- CdGaPS [#160]: r²SCAN formation enthalpy -0.35 eV/atom
- Ba3O9Ru2Th [#15]: r²SCAN mean atomic volume 15.2 Å³/atom
- Au5In [#155]: r²SCAN mean atomic volume 18.1 Å³/atom
- Cu2HgSSe3Sn [#8], interstitial hydrogen (H_i): the study of a defect (r2SCAN, against HSE06's band edges) E_form (mid-gap Fermi level, growth conditions favoring the defect) 1.09 eV
- Fe3Pd5 [#65], (111) facet: r²SCAN surface energy per unit area 1.78 J/m2
- Bi3In5O12 [#230]: G0W0 from r2SCAN (with r2SCAN's spin-orbit coupling added) smallest direct bandgap in single-shot GW (G₀W₀) with spin–orbit effects 3.63 eV, theoretical Eg,dir − Eg (G0W0+SOC) 0.11 eV
- Cd2Hg2Te5Zn [#119], (001) facet, alternative termination: r²SCAN (remark: may be polar) surface energy per unit area 0.93 J/m2
- PrMg2Ni9 [R-3m], (01-15) surface: r²SCAN vacuum work function 3.71 eV